Calculated properties

[PET-MAD-S 1.6+D3(BJ) (machine-learned potential)] WMoS₂Se₂ (space group P6̄m2), +0.75% [11̄00] uniaxial strain: average volume per atom = 19 Å³/atom
[rev-vdW-DF2] Ge₂SbScTe₅ (space group P3m1), +2% [11̄00] uniaxial strain: unit-cell edge length a = 4.272 Å, length of lattice vector c = 16.97 Å, ρ = 5.957 g/cm3, mean NN distance = 2.915 Å, smallest first-neighbour distance of germanium = 2.877 Å, maximum first-shell bond length around germanium = 3.158 Å
[r2SCAN+SOC] SnHgSeTe (space group R3m): average DOS within approximately ±0.2 eV of the Fermi level = 0.400 states/eV per atom, Fermi velocity averaged over the Fermi surface = 7.406 10⁵ m/s
[MACE-MPA-0 (machine-learned potential)] Pb₂ZrSnO₆ (space group R3m): energy relative to the P4/mmm phase = -50.12 meV per atom